First-principles data

SnSSe (P2/m), two-dimensional (2D) nanosheet, 1 layer by PBE+D3(BJ) → mean nearest-neighbour distance 2.635 Å, thickness excluding van der Waals radii 3.266 Å, lattice parameter a 3.747 Å, unit-cell edge length b 6.473 Å
full-Heusler MnNi2Sn, (110)-oriented surface, 8.4 Å film by PBEsol → mean nearest-neighbour distance 2.503 Å, slab thickness between the outermost nuclei 6.931 Å, minimum atomic pair distance r_min 2.453 Å
ordered As2S1.5Se1.5 (Cm), two-dimensional (2D) nanosheet, 1 layer by PBE+D3(BJ) → mean nearest-neighbour distance 2.426 Å, thickness excluding van der Waals radii 5.673 Å, lattice parameter a 3.655 Å, unit-cell edge length b 9.246 Å
α-quartz-type BeF2, (0001)-oriented surface, 7.0 Å film by r²SCAN → mean nearest-neighbour distance 1.488 Å, slab thickness between the outermost nuclei 6.115 Å, minimum atomic pair distance r_min 1.401 Å